{"formula": "Nb4AsP3", "sg": "Cm", "xc": "AM05", "D(E) averaged from about 0.4 eV below to about 0.4 eV above E_F [states/eV per atom]": 0.279}
{"formula": "tetragonal Si1 Ta1 Zr1", "sg": "I4/mmm, tetragonal", "xc": "r2SCAN+D3(BJ)-ATM", "D(E) averaged from about 0.4 eV below to about 0.4 eV above E_F [states/eV per atom]": 0.468}